* monoclinic Ba2MgSn3 (No. 8): DFT (r2SCAN) nearest neighbours (Mg–Sn) 2.79 Å, nearest neighbours (Sn–Sn) 2.91 Å, nearest neighbours (Ba–Sn) 3.48 Å
* Ba3CuSb2O9 (Cmc21): DFT (r2SCAN) mean electron effective mass 0.36 electron masses
* Rb2KOsO4 (I4/mmm): DFT (r2SCAN) volume 19.3 Å³ per atom
* rhombohedral GeSe (No. 166): r2SCAN+rVV10 field gradient Vzz (Ge) -5.98 ×10²¹ V/m², field gradient's asymmetry (Ge) 0.00, quadrupole coupling size (Ge) 28.3 MHz, highest NQR line (Ge) 4.72 MHz, field gradient Vzz (Se) -9.17 ×10²¹ V/m², field gradient's asymmetry (Se) 0.00